r²SCAN run on monoclinic AgGeO(AsO4) [C2/c, No. 15], evaluated at temperature T = 600 K finished: frequency ω at which the normalized cumulative κ_L of 100 nm grains reaches 50% = 90 cm⁻¹, frequency ω at which the normalized cumulative κ_L of 100 nm grains reaches 90% = 381 cm⁻¹